r²SCAN+rVV10 with independent particles and G0W0's gap, where absorption reaches 1 per μm run on MgTeCl6 (R3, #146) (remark: by direct transitions alone, 0.06 eV above the indirect gap) finished: photon energy at which absorption reaches 1 per μm = 5.02 eV
r²SCAN with independent particles and G0W0's gap, where absorption reaches 1 per μm run on CsTaMoO6 (Ima2, #46) (remark: by direct transitions alone, 0.12 eV above the indirect gap) finished: photon energy at which absorption reaches 1 per μm = 4.50 eV
r²SCAN+rVV10 with independent particles and r²SCAN+rVV10's gap, where absorption reaches 1 per μm run on KSrAs (P4/nmm, #129) (remark: by direct transitions alone, 0.49 eV above the indirect gap) finished: photon energy at which absorption reaches 1 per μm = 1.82 eV
r²SCAN+rVV10 with independent particles and HSE06's gap, where absorption reaches 1 per μm run on cubic CdF2 (remark: by direct transitions alone, 0.78 eV above the indirect gap) finished: photon energy at which absorption reaches 1 per μm = 6.04 eV
r²SCAN+rVV10 with independent particles and HSE06's gap, where absorption reaches 1 per μm run on Si2ICl (P3m1) finished: photon energy at which absorption reaches 1 per μm = 1.77 eV
r²SCAN with independent particles and r²SCAN's gap, where absorption reaches 1 per μm run on KPd2O3 (R-3m, #166) (remark: by direct transitions alone, 0.32 eV above the indirect gap) finished: photon energy at which absorption reaches 1 per μm = 0.96 eV
r²SCAN+rVV10 with independent particles and HSE06's gap, where absorption reaches 1 per μm run on CsCuCdI6 (P2, #3) (remark: by direct transitions alone, 0.03 eV above the indirect gap) finished: photon energy at which absorption reaches 1 per μm = 1.80 eV
r²SCAN+rVV10 with independent particles and HSE06's gap, where absorption reaches 1 per μm run on SnSe (Cmc21, #36) (remark: by direct transitions alone, 0.16 eV above the indirect gap) finished: photon energy at which absorption reaches 1 per μm = 1.11 eV
r²SCAN with independent particles and HSE06's gap, where absorption reaches 1 per μm run on RbBr2F (P4/mmm, #123) (remark: by direct transitions alone, 1.17 eV above the indirect gap) finished: photon energy at which absorption reaches 1 per μm = 3.98 eV
r²SCAN with independent particles and r²SCAN's gap, where absorption reaches 1 per μm run on Mg2SnS4 (Cmmm, #65) (remark: by direct transitions alone, 0.46 eV above the indirect gap) finished: photon energy at which absorption reaches 1 per μm = 2.15 eV
r²SCAN with independent particles and HSE06's gap, where absorption reaches 1 per μm run on NaGe2N3 (Imm2, #44), gap: HSE06, wavelength: 589, thickness: 500 (remark: by direct transitions alone, 0.32 eV above the indirect gap) finished: photon energy at which absorption reaches 1 per μm = 2.82 eV
r²SCAN+rVV10 with independent particles and G0W0's gap, where absorption reaches 1 per μm run on TeBr2Cl2 (P2/c), gap: G0W0, wavelength: 589, thickness: 500 (remark: by direct transitions alone, 0.03 eV above the indirect gap) finished: photon energy at which absorption reaches 1 per μm = 3.89 eV
r²SCAN with independent particles and HSE06's gap, where absorption reaches 1 per μm run on claudetite II (As2O3) (remark: by direct transitions alone, 0.26 eV above the indirect gap) finished: photon energy at which absorption reaches 1 per μm = 5.41 eV
r²SCAN+rVV10 with independent particles and HSE06's gap, where absorption reaches 1 per μm run on Y3HgInCl12 (C2/m, #12) (remark: by direct transitions alone, 0.27 eV above the indirect gap) finished: photon energy at which absorption reaches 1 per μm = 1.07 eV
an independent-particle absorption spectrum (r²SCAN+rVV10, shifted to HSE06's gap) run on Ca2HgAs2 (Cmc21, #36) finished: photon energy at which absorption reaches 1 per μm = 1.16 eV, electronic permittivity by independent particles = 11.01, spread of the onset of absorption between polarisations = 0.21 eV, birefringence at 1310 nm = 0.249, refractive index at 1310 nm = 3.51, calculated height of the onset of absorption above the band gap = 0.24 eV
r²SCAN+rVV10 with independent particles and HSE06's gap, where absorption reaches 1 per μm run on KAgI2 (Cmc21, #36), gap: HSE06, wavelength: 589, thickness: 500 (remark: by direct transitions alone, 0.14 eV above the indirect gap) finished: photon energy at which absorption reaches 1 per μm = 3.41 eV
an independent-particle absorption spectrum (r²SCAN, shifted to HSE06's gap) run on thortveitite-type Cd2As2O7 (remark: by direct transitions alone, 0.58 eV above the indirect gap) finished: photon energy at which absorption reaches 1 per μm = 4.28 eV
r²SCAN+rVV10 with independent particles and r²SCAN+rVV10's gap, where absorption reaches 1 per μm run on MgIn2SnP4 (I-4, #82) finished: photon energy at which absorption reaches 1 per μm = 1.31 eV
r²SCAN with independent particles and HSE06's gap, where absorption reaches 1 per μm run on HgNbO3 (P21/c, #14) (remark: by direct transitions alone, 0.69 eV above the indirect gap) finished: photon energy at which absorption reaches 1 per μm = 3.26 eV
r²SCAN+rVV10 with independent particles and r²SCAN+rVV10's gap, where absorption reaches 1 per μm run on K2LiAs (Cmcm, #63) (remark: by direct transitions alone, 0.28 eV above the indirect gap) finished: photon energy at which absorption reaches 1 per μm = 1.44 eV
r²SCAN+rVV10 with independent particles and r²SCAN+rVV10's gap, where absorption reaches 1 per μm run on CsAuSe (Cmcm, #63), gap: own, wavelength: 589, thickness: 500 (remark: by direct transitions alone, 0.36 eV above the indirect gap) finished: photon energy at which absorption reaches 1 per μm = 2.39 eV
an independent-particle absorption spectrum (r²SCAN, shifted to HSE06's gap) run on InOF (Fddd, #70) finished: photon energy at which absorption reaches 1 per μm = 3.44 eV, electronic permittivity by independent particles = 3.25, Abbe number = 29.1, spread of the onset of absorption between polarisations = 1.14 eV, calculated height of the onset of absorption above the band gap = 0.32 eV
r²SCAN+rVV10 with independent particles and HSE06's gap, where absorption reaches 1 per μm run on K3PdC2F (P4/mmm, #123) (remark: by direct transitions alone, 0.25 eV above the indirect gap) finished: photon energy at which absorption reaches 1 per μm = 2.10 eV
r²SCAN with independent particles and r²SCAN's gap, where absorption reaches 1 per μm run on SrAg2GeS4 (I-42m, #121) (remark: by direct transitions alone, 1.55 eV above the indirect gap) finished: photon energy at which absorption reaches 1 per μm = 2.27 eV
an independent-particle absorption spectrum (r²SCAN+D4, shifted to HSE06's gap) run on Cu2UO2Cl4 (I4/m) (remark: by direct transitions alone, 0.03 eV above the indirect gap) finished: photon energy at which absorption reaches 1 per μm = 2.48 eV
r²SCAN with independent particles and HSE06's gap, where absorption reaches 1 per μm run on In2W2O7 (P-1, #2) (remark: by direct transitions alone, 0.11 eV above the indirect gap) finished: photon energy at which absorption reaches 1 per μm = 1.79 eV
r²SCAN+rVV10 with independent particles and HSE06's gap, where absorption reaches 1 per μm run on K2AsP2 (Fmmm, #69) finished: photon energy at which absorption reaches 1 per μm = 1.35 eV
r²SCAN+rVV10 with independent particles and r²SCAN+rVV10's gap, where absorption reaches 1 per μm run on KNbSe2 (P63/mmc, #194) (remark: by direct transitions alone, 0.37 eV above the indirect gap) finished: photon energy at which absorption reaches 1 per μm = 1.24 eV
r²SCAN with independent particles and HSE06's gap, where absorption reaches 1 per μm run on B3AsSe6 (Pa-3, #205), gap: HSE06, wavelength: 589, thickness: 500 finished: photon energy at which absorption reaches 1 per μm = 3.40 eV
r²SCAN+D4 with independent particles and r²SCAN+D4's gap, where absorption reaches 1 per μm run on FeOCl-type ZrNCl finished: photon energy at which absorption reaches 1 per μm = 2.24 eV
r²SCAN with independent particles and HSE06's gap, where absorption reaches 1 per μm run on Li3La7(BO3)8 (P1, #1), gap: HSE06, wavelength: 266, thickness: 500 (remark: by direct transitions alone, 0.15 eV above the indirect gap) finished: photon energy at which absorption reaches 1 per μm = 6.61 eV
r²SCAN+rVV10 with independent particles and HSE06's gap, where absorption reaches 1 per μm run on KCuHfSe3 (Cmcm, #63) (remark: by direct transitions alone, 0.08 eV above the indirect gap) finished: photon energy at which absorption reaches 1 per μm = 1.19 eV